Within r2SCAN+rVV10 with HSE06 band edges, Ima2 Ba2In2O5(100) grown on Amm2 BaTiO3(010) is found to have a valence band offset of Ba2In2O5 with respect to BaTiO3 of 1.68 eV and a conduction band offset of Ba2In2O5 with respect to BaTiO3 of 0.35 eV.
Fm-3m Co2MnGe(111)/R-3m Ge4As2Te7(0001) was studied in r2SCAN+rVV10 (remark: this method failed a lab check: work of separation), where its work of separation per unit area equals 2.47 J m-2.
Pn-3m Cu2O(111) on P63/mmc InGaO3(0001) was studied in r2SCAN+rVV10, where its work of separation per unit area equals 1.18 J m-2, its shortest distance across the interface equals 1.87 angstrom and its interface dipole equals 0.64 eV.
Within r2SCAN+rVV10, Fd-3m ZnRh2O4(110) on C2/m BaBiO3(10-1) is found to have a work of separation per unit area of 2.30 J m-2, a shortest distance across the interface of 1.93 angstrom and an interface dipole of 0.32 eV.
P4_2/mmc PtS(101)/F-43m AlAs(100) was studied in r2SCAN+rVV10, where its work of separation per unit area equals 1.60 J m-2, its shortest distance across the interface equals 2.24 angstrom and its interface dipole equals -0.32 eV.
Within r2SCAN+rVV10, Pa-3 PdSb2(100)/P4_2/mnm MgF2(100) (remark: this method failed a lab check: work of separation) is found to have a work of separation per unit area of 0.27 J m-2.
Within r2SCAN with HSE06 band edges, 3C-SiC(110) covered by Re3B (remark: this method failed its lab check) is found to have a Φ_Bn of 1.07 eV and a Φ_Bp of 1.15 eV.
Pmc21 ScAlN2(110) [wurtzite (10-10)] on P42/mnm CoF2(110) was studied in r2SCAN+rVV10, where its work of separation per unit area equals 1.63 J m-2, its shortest distance across the interface equals 1.80 angstrom and its interface dipole equals -1.21 eV.
Within HSE06+SOC, the AlAs1−xPx (x = 0.8125)/InxAl1−xAs (x = 0.125) heterojunction (substrate: GaAs(001)) is found to have a conduction band offset of In0.125Al0.875As with respect to AlAs0.1875P0.8125 of 0.420 eV, a valence band offset of AlAs0.1875P0.8125 with respect to In0.125Al0.875As of -0.406 eV, a calculated E_g(AlAs0.1875P0.8125) of 1.854 eV and a calculated E_g(In0.125Al0.875As) of 1.869 eV.
Within r2SCAN+rVV10, F-43m GaAs(110)/Pnma YScO3(001) is found to have a work of separation per unit area of 1.45 J m-2, a shortest distance across the interface of 1.93 angstrom and an interface dipole of 1.09 eV.
P6_3/mmc CuScO2(11-22) grown on I-42d ZnCN2(110) was studied in r2SCAN+rVV10 with HSE06 band edges, where its valence band offset of CuScO2 with respect to ZnCN2 equals 1.19 eV and its conduction band offset of CuScO2 with respect to ZnCN2 equals -0.07 eV.
Within dielectric-dependent PBE0, a-Al0.7Ga0.3O1.5 on top of Ge (remark: a learned potential made the glass; this method failed its lab check) is found to have a calculated insulator bandgap E_g of 6.209 eV.
ZnTe(110) covered by Ru was studied in DFT (r2SCAN), where its interfacial energy γ equals 1.62 J m-2.
Within DFT (r2SCAN), crystalline HfScN2 on amorphous Al2O3 with 4.5 O/nm² between them (remark: a learned potential made the glass; this method failed its lab check) is found to have a gate electrode EWF of 4.637 eV.
Within r2SCAN+rVV10 with dielectric-dependent hybrid r2SCAN band edges, I-42d CuInTe2(001) grown on F-43m ZnTe(100), fit 2 (remark: not checked against measurements) is found to have a valence band offset of CuInTe2 with respect to ZnTe of 0.68 eV and a conduction band offset of CuInTe2 with respect to ZnTe of -0.84 eV.
Cmcm CaSO4(010) grown on Fm-3m LaP(100) was studied in r2SCAN+rVV10 with HSE06 band edges, where its valence band offset of CaSO4 with respect to LaP equals -5.11 eV and its conduction band offset of CaSO4 with respect to LaP equals 3.03 eV.
Within DFT (r2SCAN), InGaP2(110) covered by VSn2 is found to have an interfacial energy γ of 0.82 J m-2.
Pnma Ir3Si4(100)/Pnma Sb2S3(100) was studied in r2SCAN+rVV10 (remark: this method failed a lab check: work of separation), where its work of separation per unit area equals 1.05 J m-2.
the CdS1−xSex (x = 0.5)/Hg0.25Zn0.625Cd0.125S0.5Te0.5 heterojunction (substrate: InP(110)) was studied in HSE06+SOC, where its conduction band offset of Hg0.25Zn0.625Cd0.125S0.5Te0.5 with respect to CdS0.5Se0.5 equals 0.287 eV, its valence band offset of CdS0.5Se0.5 with respect to Hg0.25Zn0.625Cd0.125S0.5Te0.5 equals -0.665 eV, its calculated E_g(CdS0.5Se0.5) equals 1.670 eV and its calculated E_g(Hg0.25Zn0.625Cd0.125S0.5Te0.5) equals 1.292 eV.
Within r2SCAN+rVV10 with HSE06 band edges, a P6_3/mmc Cd(0001) contact to Pm-3m CsBr(110) (remark: this method failed a lab check: a barrier's change between two metals on one substrate) is found to have a Φ_Bn of 2.41 eV and a Φ_Bp of 3.16 eV.
Within r2SCAN+rVV10 with HSE06 band edges, Cmcm CaAg(001) on F-43m AlP(110) (remark: this method failed a lab check: a barrier's change between two metals on one substrate) is found to have a Φ_Bn of 0.75 eV and a Φ_Bp of 1.52 eV.
magnesium replacing gallium or indium at the interface of TiN(001) on In0.5Ga0.5As(001) (1.44×10¹⁴ per cm²) was studied in hybrid DFT (HSE06) (remark: an idealized interface; the same calculation in r2SCAN failed its lab check on Si and Ge), where its E(solute at interface) − E(solute in bulk In0.5Ga0.5As) equals -0.59 eV.
Zr_Mo at the MoSi2(001)/Si(110) interface (1.59×10¹⁴ per cm²) was studied in hybrid DFT (HSE06) (remark: the contact is strongly strained; an idealized interface; the same calculation in r2SCAN failed its lab check), where its E(solute at interface) − E(solute in bulk MoSi2) equals -2.04 eV.
Within r2SCAN+rVV10, Pa-3 CuS2(100)/P-6m2 TaN(10-10) is found to have a work of separation per unit area of 0.65 J m-2, a shortest distance across the interface of 2.73 angstrom and a Φ(CuS2) − Φ(TaN) of -0.11 eV.
Within r2SCAN+rVV10 with HSE06 band edges, a P6_3/mmc AuSn(0001) contact to F-43m SiGe(110) (remark: this method failed a lab check: a barrier's change between two metals on one substrate) is found to have a Φ_Bn of 0.91 eV and a Φ_Bp of 0.10 eV.
Within r2SCAN+rVV10 with HSE06 band edges, a Pm-3m NiAl(110) contact to R-3m Ge4As2Te7(0001) (remark: this method failed a lab check: a barrier's change between two metals on one substrate) is found to have a Φ_Bp of 0.09 eV.
Within dielectric-dependent PBE0, a-Ga2Sn2O7 on top of 4H-SiC (remark: a learned potential made the glass) is found to have a calculated insulator bandgap E_g of 3.377 eV.
P-4m2 AlInAs2(100) [zincblende (110)] grown on P2/c ScNbO4(110) was studied in r2SCAN+rVV10 with HSE06 band edges, where its valence band offset of AlInAs2 with respect to ScNbO4 equals 3.36 eV and its conduction band offset of AlInAs2 with respect to ScNbO4 equals -0.38 eV.
R-3c Zr3O(0001)/Fm-3m MgO(100) was studied in r2SCAN+rVV10, where its shortest distance across the interface equals 2.30 angstrom and its interface dipole equals 2.63 eV.
Cmcm InPO4(011)/R-3c Fe2O3(01-12) was studied in r2SCAN+rVV10, where its work of separation per unit area equals 1.12 J m-2, its shortest distance across the interface equals 1.96 angstrom and its interface dipole equals 0.86 eV.
the BaZrxGe1−xO3 (x = 0.25)/K0.5Na0.5Ta0.25Nb0.75O3 heterojunction (substrate: K0.5Na0.5Ta0.25Nb0.75O3(001)) was studied in a dielectric-dependent hybrid+SOC, where its valence band offset of BaZr0.25Ge0.75O3 with respect to K0.5Na0.5Ta0.25Nb0.75O3 equals 0.282 eV, its calculated E_g(BaZr0.25Ge0.75O3) equals 3.911 eV and its calculated E_g(K0.5Na0.5Ta0.25Nb0.75O3) equals 3.202 eV.
R3m NiS(11-20)/P6_3/mmc Ti3AlC2(0001) was studied in r2SCAN+rVV10, where its work of separation per unit area equals 4.09 J m-2, its shortest distance across the interface equals 2.39 angstrom and its Φ(NiS) − Φ(Ti3AlC2) equals 0.57 eV.